formula  case  theory  remark  ETS relative to the gas-phase reactant [eV]
the reaction NH3* → NH2* + H* on Ru(10-15) precovered with 1.2 dmpd per nm²  1.69 nm² cell, dmpd: 2,4-dimethylpentadienyl  rev-vdW-DF2  this method missed its lab check on clean surfaces' barriers; any barrier to entering the layer is left out  -0.32
reaction Rh(C2H4)2(acac)* → Rh(CH3C(O)CHC(CH2)O)(C2H4)2* + H* on Rh(111) precovered with 11.4 Al per nm²  1.57 nm² cell, acac: acetylacetonate  optB88-vdW//rev-vdW-DF2  the same calculation in rev-vdW-DF2 missed its lab check on clean surfaces' barriers; the layer has a lower arrangement that the search missed; the barrier may be far too high, as the path may not begin at the reactant's lowest pose; the surface itself rearranges; the search may have missed a lower arrangement of the layer  -2.80
reaction CoCp(CO)2* → Co(CO)2* + (Cp)* on Si-terminated CoSi2(111) precovered with 2.7 N(CH3)2 per nm²  surface cell area 1.49 nm²  RPBE//rev-vdW-DF2  a lower path may have been missed; the saddle is mainly another motion than the bond's breaking; DFT didn't follow the whole path  1.63
elementary step CH3CH2I* → CH2CH2I* + H* on PF3-covered Mo(110) with 3.6 preadsorbed PF3 per nm²  surface cell area 1.12 nm²  rev-vdW-DF2  this method missed its lab check on clean surfaces' barriers; any barrier to entering the layer is left out; the saddle is mainly another motion than the bond's breaking; further bonds break past the saddle  -1.50